Formula  Space group  System  Functional  Separation of the gallium–arsenic neighbours most extended by the load when biaxially strained by 0% [Å]  Separation of the gallium–arsenic neighbours most extended by the load when biaxially strained by 0.8% [Å]  Separation of the gallium–arsenic neighbours most extended by the load when biaxially strained by 2% [Å]  Separation of the gallium–arsenic neighbours most extended by the load when biaxially strained by 4% [Å]  Separation of the gallium–arsenic neighbours most extended by the load when biaxially strained by 6% [Å]  Separation of the gallium–arsenic neighbours most extended by the load when biaxially strained by 8% [Å]
GaAs  F-43m  in biaxial tension in (110), equal strains in the plane, free along its normal  r2SCAN meta-GGA  2.455  2.470  2.493  2.535  2.579  2.626